Computed values

| Compound | Symmetry | System | Theory | Remark | Volume [Å³/atom] |
|---|---|---|---|---|---|
| zincblende aluminum monophosphide | F-43m | -3% (111) biaxial strain | GFN1-xTB (tight binding) | - | 21 |
| Ti3WRu2 | P4/mmm | - | HSE06 | - | 15 |
| Y3Fe2Hg | P4/mmm | - | r2SCAN | not the ground state; doubtful: it relaxed to a cell whose proportions differ from the given one's by over 8% | 23 |
| InGaPAs | P222_1 | - | r2SCAN | - | 24 |